{"compound": "Al-doped wurtzite Zn0.67Mg0.33O with Al on 8.33% of cation sites and charge-compensating vacancies on 4.17% of cation sites", "system": "stress-free, one quasi-random Zn26Mg16Al4O48 cell", "method": "PBEsol", "remark": "the same calculation in r2SCAN+rVV10 missed its lab check", "optical permittivity perpendicular to c": 3.85, "optical permittivity along c": 3.94}
{"compound": "InGaZnO4", "space_group": "#10", "system": "In-site vacancy neighboring a Si-for-Ga substitution, Ga and Zn ordered in rows, charge -1, spin 1/2, on the In site with 6 O at a mean 2.19 Å, about C1 symmetry, nucleus: Si with 4 O at 1.62 to 1.68 Å, part of the defect, 3.82 Å from the atom with the most spin", "method": "r2SCAN on HSE06 geometries", "net spin on the atom (in its Voronoi cell) [electrons]": 0.000}
{"compound": "a-InGaZnO (In:Ga:Zn = 1:3:6)", "system": "interstitial H (charge 0; as H on metal; nearest metals Zn at 1.8 Å, Zn at 1.8 Å, Zn at 2.1 Å, Zn at 2.4 Å and Ga at 3.0 Å)", "method": "HSE06 on r2SCAN geometries", "remark": "not checked against measurements; a learned potential made the glass; the structure isn't a minimum in HSE06; this form is never the stable one in HSE06", "standard deviation of the whole ESR pattern from In, Ga and H hyperfine splittings [mT]": 13.7, "standard deviation of the whole ESR pattern from In, Ga and H hyperfine splittings (without the nucleus that adds most) [mT]": 4.9, "participation ratio of the spin (as a share of a cell of about 150 atoms)": 0.059}
{"compound": "substrate-free 1L 2H-MoS2 containing an intralayer Ti interstitial", "method": "rev-vdW-DF2", "remark": "the same atoms are lower as another defect; not checked against measurements", "formation energy when neutral (from hcp Ti) [eV]": 3.58}